Simulation summary

VSb2F8 (No. 15) was studied in r2SCAN+U, where its electrons per atom (filled shells, V 3d) equals 3.4, its band centre from the valence band top (filled shells, V 3d) equals -0.71 eV, its electrons per atom (filled shells, Sb 5s) equals 1.7, its band centre from the valence band top (filled shells, Sb 5s) equals -7.90 eV, its electrons per atom (filled shells, Sb 5p) equals 1.1 and its band centre from the valence band top (filled shells, Sb 5p) equals -6.49 eV.

Within r2SCAN+rVV10, LiUI4Cl2 (No. 5) is found to have an electrons per atom (filled shells, U 6d) of 2.6, an electrons per atom (filled shells, U 5f) of 2.8, a band centre from the valence band top (filled shells, U 5f) of -0.98 eV, an electrons per atom (filled shells, I 5p) of 5.1, a band centre from the valence band top (filled shells, I 5p) of -1.41 eV and an electrons per atom (filled shells, Cl 3p) of 5.3.

Within r2SCAN meta-GGA, Fe2NiRuP2 (No. 26) is found to have an electrons per atom (filled shells, P 3p) of 3.7 and a band centre from the Fermi level (filled shells, P 3p) of -5.99 eV.

VSb3(PO4)4 (No. 6) was studied in r2SCAN+U, where its electrons per atom (filled shells, P 3p) equals 1.1, its band centre from the valence band top (filled shells, P 3p) equals -6.41 eV, its electrons per atom (filled shells, O 2p) equals 5.0 and its band centre from the valence band top (filled shells, O 2p) equals -4.30 eV.

Within r2SCAN meta-GGA, SrCaMg2In4 (No. 166) is found to have an electrons per atom (filled shells, In 5s) of 1.5, a band centre from the Fermi level (filled shells, In 5s) of -5.31 eV, an electrons per atom (filled shells, In 5p) of 2.8 and a band centre from the Fermi level (filled shells, In 5p) of -2.10 eV.

Within r2SCAN meta-GGA, Ca4NiAg (C2/c) is found to have an electrons per atom (filled shells, Ni 3d) of 9.2, a band centre from the Fermi level (filled shells, Ni 3d) of -1.54 eV, an electrons per atom (filled shells, Ag 4d) of 9.9 and a band centre from the Fermi level (filled shells, Ag 4d) of -5.10 eV.

Ca2GaGeP (P21/m) was studied in r2SCAN+rVV10, where its electrons per atom (filled shells, Ga 4s) equals 1.1, its band centre from the valence band top (filled shells, Ga 4s) equals -7.45 eV, its electrons per atom (filled shells, Ga 4p) equals 2.2, its electrons per atom (filled shells, Ge 4s) equals 1.5, its band centre from the valence band top (filled shells, Ge 4s) equals -8.17 eV and its electrons per atom (filled shells, Ge 4p) equals 3.5.

Ba12Au6Al (No. 204) was studied in r2SCAN meta-GGA, where its electrons per atom (filled shells, Ba 5p) equals 6.0, its band centre from the Fermi level (filled shells, Ba 5p) equals -14.41 eV, its electrons per atom (filled shells, Au 5d) equals 9.8, its band centre from the Fermi level (filled shells, Au 5d) equals -4.67 eV, its electrons per atom (filled shells, Al 3p) equals 3.5 and its band centre from the Fermi level (filled shells, Al 3p) equals -0.51 eV.

GaGeAsSe (No. 156) was studied in r2SCAN+rVV10, where its electrons per atom (filled shells, Ga 4s) equals 1.1, its band centre from the valence band top (filled shells, Ga 4s) equals -7.64 eV, its electrons per atom (filled shells, Ga 4p) equals 1.8, its electrons per atom (filled shells, Ge 4s) equals 1.3, its band centre from the valence band top (filled shells, Ge 4s) equals -9.44 eV and its electrons per atom (filled shells, Ge 4p) equals 2.6.

Within r2SCAN meta-GGA, InVO2(SeO3)2 (No. 6) is found to have an electrons per atom (filled shells, Se 4p) of 2.0, a band centre from the valence band top (filled shells, Se 4p) of -4.76 eV, an electrons per atom (filled shells, O 2p) of 4.8 and a band centre from the valence band top (filled shells, O 2p) of -2.55 eV.

Within r2SCAN+rVV10, SrPdBi3 (No. 31) is found to have an electrons per atom (filled shells, Pd 4d) of 9.4, a band centre from the Fermi level (filled shells, Pd 4d) of -3.37 eV, an electrons per atom (filled shells, Bi 6s) of 1.9, a band centre from the Fermi level (filled shells, Bi 6s) of -11.12 eV, an electrons per atom (filled shells, Bi 6p) of 3.5 and a band centre from the Fermi level (filled shells, Bi 6p) of -2.84 eV.

Within r2SCAN meta-GGA, SrAg6Au6 (No. 71) is found to have an electrons per atom (filled shells, Ag 4d) of 9.9, a band centre from the Fermi level (filled shells, Ag 4d) of -4.65 eV, an electrons per atom (filled shells, Au 5d) of 9.8 and a band centre from the Fermi level (filled shells, Au 5d) of -4.55 eV.